DD-PBE0 on HSE06 geometries predicts that Ta on Sn's site next to Zn on Sn's site in rutile SnO2 (space group P42/mnm) (charge 0, spin 1/2, about Cs symmetry, nucleus: Sn with 6 O at 2.03 to 2.09 Å, 4.82 Å from the atom with the most spin, mean of 2 alike) (remark: the isotropic part lacks core polarization) has a ¹¹⁹Sn isotropic hyperfine parameter of 13.0 MHz and an A_dip(¹¹⁹Sn) (A∥ = A_iso + 2A_dip) of -0.86 MHz.